First-principles data

According to rev-vdW-DF2, BN(C(CH<sub>3</sub>)(NCH<sub>3</sub>))(CH<sub>3</sub>) on Ru(10-15) (remark: this method missed its lab check) has an E<sub>f</sub> (vs. BH<sub>3</sub>(g), NH<sub>3</sub>(g), CH<sub>4</sub>(g), H<sub>2</sub>(g)) of -0.03 eV.

At the HISS level, the S–C complex (S<sub>Si</sub>–C<sub>i</sub>) in diamond cubic silicon [No. 227] (net spin moment: 1 μB for charge +1, 0 μB for charge 0) (remark: the same atoms are lower as another defect; such values missed their lab check) shows an emission FWHM at 0 K for electron capture in charge state +1 of 0.17 eV and an emission linewidth at 0 K for hole capture by the 0 charge state of 0.16 eV.